Q: What does PBEsol give for an individual P atom on the (110) surface of Rh?
A: The nearest-neighbour distance to Rh at the preferred adsorption site is 2.27 Å, the adatom z coordinate at its ground-state site, with the clean surface's topmost atom at z = 0 is 0.95 Å, the q_Bader at the most stable adsorption site is -0.02 e and the adatom spin moment magnitude (Hirshfeld) at the preferred adsorption site is 0.00 Bohr magnetons.